{"compound": "PdGeSe3", "space_group": "C2/m", "method": "r²SCAN+rVV10", "hole mass 16° off [101] [m₀]": 0.58, "hole mass 9° off [10−1] [m₀]": 1.3, "b-axis hole mass m_h,b [m₀]": 1.9}
{"compound": "SmTbGeCl2", "space_group": "P3m1, trigonal", "method": "r²SCAN+rVV10", "m_h* (ab plane) [m₀]": 0.68, "hole effective mass along c [m₀]": 13}
{"compound": "Re2OCl8", "space_group": "C2/m, monoclinic", "method": "r²SCAN+rVV10", "b-axis hole mass m_h,b [m₀]": 2.6, "hole band mass in a direction inclined at 18° to [001] [m₀]": 34}
{"compound": "KTlAgCl6", "space_group": "C2, monoclinic", "method": "r²SCAN+rVV10", "b-axis hole mass m_h,b [m₀]": 5.0, "m* of holes at 10° from the normal to (001) [m₀]": 33, "hole effective mass at 10 degrees from the crystallographic a direction [m₀]": 43}